crystal & theory & C-Si distance in the transition state (breaking bond) [Å] & C-H distance in the transition state (forming bond) [Å] & magnitude of the transition state's imaginary frequency (rigid slab) [cm-1] & net Bader charge on the adsorbate in the transition state [e] & zero-point correction to the forward barrier [eV] \\
\hline
reaction SiCH3* + H* → CH4* + Si* on Ni/Si-terminated NiSi(010) (axes b < a < c) & rev-vdW-DF2 & 2.19 & 1.40 & 1220 & 0.23 & -0.05 \\